Task: estimate the rev-vdW-DF2 result for an ordered monolayer of the phosphonic acid C8H19O3P (R-PO(OH)2 → RPO3H* + H*, R = octyl, H* on a surface anion) on bare (001) surface of the monoclinic polymorph of WO3 (1.84 molecules/nm², 1 per cell) (remark: this kind of calculation missed its lab check; protons moved, so the layer isn't quite the equation's product).
Answer: d_SAM (top uncoated-surface atom to top adsorbate atom, excl. H) 4.9 angstrom

Task: estimate the rev-vdW-DF2 result for an ordered monolayer of the carboxylic acid C13H10O2 (R-COOH → RCOO* + ½ H2, R = biphenyl-4-yl) on clean Mo(110) (3.58 molecules/nm², 1 per cell) (remark: this kind of calculation missed its lab check; a carboxylate has bent over, and binds through its carbon too).
Answer: d_SAM (top uncoated-surface atom to top adsorbate atom, excl. H) 8.4 angstrom

Q: What does rev-vdW-DF2 give for an ordered monolayer of the thiol C6H5F9S (R-SH → RS* + H*, R = 1H,1H,2H,2H-perfluorohexyl, H* on a surface anion) on clean Cu2O(111) surface (1.61 molecules/nm², 1 per cell) (remark: this kind of calculation missed its lab check; a non-stoichiometric surface may be more stable; includes a rearrangement of the surface)?
A: The d_SAM (top uncoated-surface atom to top adsorbate atom, excl. H) is 4.7 angstrom.

Q: What does rev-vdW-DF2 give for an ordered monolayer of the aminosilane C15H35NOSi (O-H* + R-SiMe2(NMe2) → O-SiMe2R* + HNMe2, R = 11-hydroxyundecyl) on silanol-terminated alpha-quartz SiO2(0001) (9.7 OH nm⁻², all geminal) (1.95 molecules/nm², 2 per cell) (remark: this kind of calculation missed its lab check)?
A: The d_SAM (top uncoated-surface atom to top adsorbate atom, excl. H) is 8.0 angstrom.

Task: estimate the rev-vdW-DF2 result for an ordered monolayer of the phosphonic acid C6H6F9O3P (R-PO(OH)2 → RPO3H* + H*, R = 1H,1H,2H,2H-perfluorohexyl, H* on a surface anion) on α-Al2O3 (surface orientation (0001), no adsorbates) (3.41 molecules/nm², 2 per cell) (remark: this kind of calculation missed its lab check; protons moved, so the layer isn't quite the equation's product; includes a rearrangement of the surface).
Answer: d_SAM (top uncoated-surface atom to top adsorbate atom, excl. H) 10.5 angstrom

Task: estimate the rev-vdW-DF2 result for an ordered monolayer of the phosphonic acid C8H19O3P (R-PO(OH)2 → RPO3H* + ½ H2, R = octyl) on bare Cu(100) (3.94 molecules per nm², 1 per cell) (remark: this kind of calculation missed its lab check).
Answer: d_SAM (top uncoated-surface atom to top adsorbate atom, excl. H) 10.0 angstrom

Q: What does rev-vdW-DF2 give for an ordered monolayer of the thiol C2H6S (R-SH → RS* + H*, R = ethyl, H* on a surface anion) on bare (-111) surface of the monoclinic polymorph of HfO2 (2.29 molecules/nm², 1 per cell) (remark: this kind of calculation missed its lab check)?
A: The d_SAM (top uncoated-surface atom to top adsorbate atom, excl. H) is 2.1 angstrom.

Q: What does rev-vdW-DF2 give for an ordered monolayer of the phosphonic acid C11H25O3P (R-PO(OH)2 → RPO3H* + ½ H2, R = undecyl) on clean TiN(100) surface (3.74 molecules/nm², 1 per cell) (remark: this kind of calculation missed its lab check)?
A: The d_SAM (top uncoated-surface atom to top adsorbate atom, excl. H) is 12.5 angstrom.

Q: What does rev-vdW-DF2 give for an ordered monolayer of the phosphonic acid C12H27O3P (R-PO(OH)2 → RPO3H* + ½ H2, R = dodecyl) on clean Rh(111) (3.22 molecules/nm², 1 per cell) (remark: this kind of calculation missed its lab check)?
A: The d_SAM (top uncoated-surface atom to top adsorbate atom, excl. H) is 12.3 angstrom.

Task: estimate the rev-vdW-DF2 result for an ordered monolayer of the thiol C12H10S (R-SH → RS* + ½ H2, R = biphenyl-4-yl) on clean W(110) (4.04 molecules/nm², 2 per cell) (remark: this kind of calculation missed its lab check).
Answer: d_SAM (top uncoated-surface atom to top adsorbate atom, excl. H) 9.4 angstrom

Q: What does rev-vdW-DF2 give for an ordered monolayer of the phosphonic acid C12H27O3P (R-PO(OH)2 → RPO3H* + ½ H2, R = dodecyl) on bare Ta(110) (3.72 molecules per nm², 2 per cell) (remark: this kind of calculation missed its lab check)?
A: The d_SAM (top uncoated-surface atom to top adsorbate atom, excl. H) is 13.4 angstrom.

Task: estimate the rev-vdW-DF2 result for an ordered monolayer of the thiol C8H18S (R-SH → RS* + H*, R = octyl, H* on a surface anion) on clean GaN(10-10) surface (2.43 molecules/nm², 2 per cell) (remark: this kind of calculation missed its lab check).
Answer: d_SAM (top uncoated-surface atom to top adsorbate atom, excl. H) 6.8 angstrom

Task: estimate the rev-vdW-DF2 result for an ordered monolayer of the phosphonic acid C12H11O3P (R-PO(OH)2 → RPO3H* + ½ H2, R = biphenyl-4-yl) on clean Ru(0001) (3.17 molecules/nm², 1 per cell) (remark: this kind of calculation missed its lab check).
Answer: d_SAM (top uncoated-surface atom to top adsorbate atom, excl. H) 9.7 angstrom

Task: estimate the rev-vdW-DF2 result for an ordered monolayer of the carboxylic acid C13H10O2 (R-COOH → RCOO* + H*, R = biphenyl-4-yl, H* on a surface anion) on clean TiO2 anatase (101) (2.58 molecules/nm², 1 per cell) (remark: this kind of calculation missed its lab check).
Answer: d_SAM (top uncoated-surface atom to top adsorbate atom, excl. H) 7.2 angstrom

Task: estimate the rev-vdW-DF2 result for an ordered monolayer of the alcohol C4H10O (R-OH → RO* + ½ H2, R = butyl) on clean Co(0001) (4.76 molecules/nm², 1 per cell) (remark: this kind of calculation missed its lab check).
Answer: d_SAM (top uncoated-surface atom to top adsorbate atom, excl. H) 5.5 angstrom

Q: What does rev-vdW-DF2 give for an ordered monolayer of the alkyne C20H38 (Si-H* + R-C≡CH → Si-CH=CHR*, R = octadecyl) on H/Si(111) (1 ML, on-top sites) (3.13 molecules/nm², 2 per cell) (remark: this kind of calculation missed its lab check)?
A: The d_SAM (top uncoated-surface atom to top adsorbate atom, excl. H) is 15.5 angstrom.

Task: estimate the rev-vdW-DF2 result for an ordered monolayer of the thiol C2H6S (R-SH → RS* + ½ H2, R = ethyl) on clean Ag(111) (4.63 molecules/nm², 1 per cell) (remark: this kind of calculation missed its lab check; without the metal adatoms that real thiolates bind).
Answer: d_SAM (top uncoated-surface atom to top adsorbate atom, excl. H) 4.1 angstrom